{"compound": "4H-SiC", "space_group": "P6₃mc", "system": "vanadium incorporated on the Si sublattice complexed with a Si-on-C antisite, 4H polytype, charge 0, spin 1/2, on the quasi-cubic site of C and the quasi-cubic site of Si, about C1 symmetry, nucleus: V with 4 C at 1.90 to 2.40 Å and 2 Si at 2.28 to 2.61 Å, part of the defect and with the most spin", "method": "r²SCAN on HSE06 geometries", "net spin within the atom's Voronoi cell [electrons]": 0.894}
{"compound": "rutile SnO₂", "system": "(Zn_Sn + Zn_Sn) complex, charge -3, spin 1/2, about Cs symmetry, nucleus: Sn with 6 O at 2.01 to 2.10 Å, 3.69 Å from the atom with the most spin", "method": "HSE06", "net spin within the atom's Voronoi cell [electrons]": 0.000}
{"compound": "ordered Hf₀.₅Zr₀.₅O₂", "space_group": "Pc", "system": "(Ti_Hf + Sc_Hf) complex, polar orthorhombic phase, Hf and Zr in alternate (001) planes, charge 0, spin 1/2, about C1 symmetry, nucleus: Zr with 7 O at 2.03 to 2.26 Å, 3.16 Å from the atom with the most spin", "method": "DD-PBE0 on HSE06 geometries", "remark": "a lower, rearranged state exists", "net spin within the atom's Voronoi cell [electrons]": -0.004}
{"compound": "monoclinic ZrO₂", "system": "(Mg_Zr + C_O) complex, charge +1, spin 1/2, on the O site with 3 Zr at a mean 2.09 Å, about C1 symmetry, nucleus: Mg with 4 O at 1.95 to 2.05 Å and 1 C at 2.10 Å, part of the defect, 2.1 Å from the atom with the most spin", "method": "DD-PBE0 on HSE06 geometries", "remark": "this charge is never the stable one", "net spin within the atom's Voronoi cell [electrons]": 0.078}
{"compound": "ferroelectric orthorhombic HfO₂", "system": "(Hᵢ + Ta_Hf) complex, charge -1, spin 1/2, about C1 symmetry, nucleus: Hf with 7 O at 2.06 to 2.25 Å, 3.67 Å from the atom with the most spin", "method": "HSE06", "remark": "the electron may be partly the host's own", "net spin within the atom's Voronoi cell [electrons]": 0.003, "Nd↑ − Nd↓ in the atom's PAW sphere [electrons]": 0.003}
{"compound": "alpha-Al₂O₃", "system": "(Ge_Al + Cl_O) complex, charge -1, spin 1/2, about C1 symmetry, nucleus: Cl with 3 Al at 2.12 to 2.22 Å and 1 Ge at 2.65 Å, part of the defect, 2.65 Å from the atom with the most spin", "method": "DD-PBE0 on HSE06 geometries", "net spin within the atom's Voronoi cell [electrons]": 0.059}
{"compound": "zincblende Si₀.₅Ge₀.₅", "system": "point defect Nb_Si, an ordered alloy, charge -1, spin 1, about Td symmetry, nucleus: Ge with 3 Si at 2.38 Å and 1 Nb at 2.53 Å, 2.53 Å from the atom with the most spin, mean of 4 alike", "method": "HSE06", "net spin within the atom's Voronoi cell [electrons]": 0.029, "s-orbital spin population in the atom's PAW sphere [electrons]": -0.009, "p contribution to the site's PAW-sphere spin magnetisation [electrons]": -0.025, "Nd↑ − Nd↓ in the atom's PAW sphere [electrons]": 0.014}
{"compound": "zincblende InP", "space_group": "F4̄3m", "system": "(Si_In + P_In) complex, charge +2, spin 1/2, about Cs symmetry, nucleus: In with 4 P at 2.54 to 2.63 Å, 6.7 Å from the atom with the most spin", "method": "HSE06", "net spin within the atom's Voronoi cell [electrons]": 0.025, "s-orbital spin population in the atom's PAW sphere [electrons]": 0.006, "p contribution to the site's PAW-sphere spin magnetisation [electrons]": 0.019, "Nd↑ − Nd↓ in the atom's PAW sphere [electrons]": 0.004}
{"compound": "zincblende GaP", "space_group": "F4̄3m", "system": "point defect Ga_P, charge -1, spin 1/2, about Cs symmetry, nucleus: Ga with 4 Ga at 2.35 to 2.52 Å, part of the defect and with the most spin", "method": "HSE06", "net spin within the atom's Voronoi cell [electrons]": 0.264, "s-orbital spin population in the atom's PAW sphere [electrons]": 0.001, "p contribution to the site's PAW-sphere spin magnetisation [electrons]": 0.225, "Nd↑ − Nd↓ in the atom's PAW sphere [electrons]": 0.014}
{"compound": "antiferrodistortive SrTiO₃", "system": "point defect Os_Ti, charge 0, spin 1, about C1 symmetry, nucleus: Ti with 6 O at 1.89 to 2.02 Å, 3.94 Å from the atom with the most spin", "method": "HSE06", "remark": "some of the distortion may be the host's own", "net spin within the atom's Voronoi cell [electrons]": 0.016, "p contribution to the site's PAW-sphere spin magnetisation [electrons]": -0.001, "Nd↑ − Nd↓ in the atom's PAW sphere [electrons]": 0.015}
{"compound": "beta-Si₃N₄", "system": "(Si_N + Mg_Si) complex, charge 0, spin 1/2, on the N site with 3 Si at a mean 1.73 Å, about Cs symmetry, nucleus: Si with 3 N at 1.75 to 1.76 Å, with the most spin", "method": "r²SCAN on HSE06 geometries", "net spin within the atom's Voronoi cell [electrons]": 0.274}
{"compound": "diamond cubic Si", "space_group": "Fd-3m", "system": "Ga on Si's site next to Pt on Si's site, charge 0, spin 1/2, about Cs symmetry, nucleus: Si with 4 Si at 2.35 to 2.36 Å, 3.95 Å from the atom with the most spin, mean of 2 alike", "method": "HSE06", "net spin within the atom's Voronoi cell [electrons]": 0.038, "s-orbital spin population in the atom's PAW sphere [electrons]": 0.003, "p contribution to the site's PAW-sphere spin magnetisation [electrons]": 0.013, "Nd↑ − Nd↓ in the atom's PAW sphere [electrons]": 0.002}
{"compound": "alpha-Ge", "system": "(V_Ge + As_Ge) complex, at the measured lattice, charge -2, spin 1/2, about Cs symmetry, nucleus: Ge with 4 Ge at 2.46 to 2.51 Å, 4.45 Å from the atom with the most spin, mean of 2 alike", "method": "HSE06", "remark": "probably depends on the cell's size; sensitive to the k-mesh", "net spin within the atom's Voronoi cell [electrons]": 0.013, "s-orbital spin population in the atom's PAW sphere [electrons]": 0.002, "p contribution to the site's PAW-sphere spin magnetisation [electrons]": 0.007}
{"compound": "cubic GaAs", "system": "(N_As + Ga_As) complex, charge +1, spin 1/2, about C1 symmetry, nucleus: As with 4 Ga at 2.44 to 2.46 Å, 4.06 Å from the atom with the most spin", "method": "HSE06", "net spin within the atom's Voronoi cell [electrons]": 0.034, "s-orbital spin population in the atom's PAW sphere [electrons]": 0.001, "p contribution to the site's PAW-sphere spin magnetisation [electrons]": 0.019}
{"compound": "A-La₂O₃", "system": "(Ge_La + Al_La) complex, charge 0, spin 1/2, about C1 symmetry, nucleus: La with 7 O at 2.34 to 2.76 Å, 3.8 Å from the atom with the most spin, mean of 2 alike", "method": "HSE06", "remark": "this charge is never the stable one", "net spin within the atom's Voronoi cell [electrons]": 0.005, "p contribution to the site's PAW-sphere spin magnetisation [electrons]": 0.001, "Nd↑ − Nd↓ in the atom's PAW sphere [electrons]": 0.003, "f-orbital spin population in the atom's PAW sphere [electrons]": 0.001}
{"compound": "HfSiO4", "space_group": "I41/amd", "system": "Si on Hf's site next to a vacancy of Hf, charge -1, spin 1/2, about C1 symmetry, nucleus: Hf with 8 O at 2.08 to 2.30 Å, 4.24 Å from the atom with the most spin", "method": "r²SCAN on HSE06 geometries", "net spin within the atom's Voronoi cell [electrons]": 0.000}